DFT results

ReW2NbS8 [Pmm2], (010) in-plane biaxial strain of -1.6%
functional: r2SCAN+D3(BJ)
electronic DOS in a window of about ±0.4 eV centered on the Fermi energy: 0.351 states/eV per atom
E_strain: 8.374 meV/atom
mean in-plane normal stress in the tension-positive convention: -4.370 GPa

Hg3S2Te [P3m1]
functional: LDA
Hill-averaged shear modulus GH: 13.73 GPa
Young's modulus (Voigt–Reuss–Hill average): 38.69 GPa
c33: 94.12 GPa
c44: 9.76 GPa
transverse elastic wave velocity in the polycrystal: 1.293 km s⁻¹
ΘD (elastic): 145.9 K